Within HSE06, the (010) surface of Tl2ZrSe3 (space group P21/m) (8.0 Å film) is found to have a calculated lowest direct bandgap of 2.648 eV.

The (110) surface of InHBr (space group C2/m) (12.7 Å film) was studied in TM (remark: doubtful: the cells may differ in a second way, such as a distortion that only some of them made, so their differences needn't come from the stated change), where its calculated lowest direct bandgap equals 2.393 eV.

ordered Sn₀.₅Ge₀.₅O₂ (space group Pmmm) was studied in HISS, where its calculated lowest direct bandgap equals 3.986 eV.

Within HSE06, the (010) surface of Au₂SrSiSe₄ (space group I222) (15.4 Å slab) is found to have a calculated lowest direct bandgap of 2.129 eV.

A (112̄0)-cut slab of NaKGe₂As₂ (t ≈ 8 Å, outermost Na atoms replaced with Ag) was studied in HSE12s (remark: doubtful: the cells may differ in a second way, such as a distortion that only some of them made, so their differences needn't come from the stated change), where its calculated lowest direct bandgap equals 1.174 eV.

PtSnS₂Se₂ (space group Cm) was studied in HISS, where its calculated lowest direct bandgap equals 2.195 eV and its hole effective mass (harmonic mean over directions) equals 0.471 m₀.

The (100) surface of CsO2Cl (space group Cmcm) (6.5 Å film) was studied in HSE06, where its calculated lowest direct bandgap equals 4.450 eV.

The (101) surface of Rb₂TeAt₆ (space group I4/m) (20.2 Å slab) was studied in HSEsol, where its calculated lowest direct bandgap equals 1.740 eV.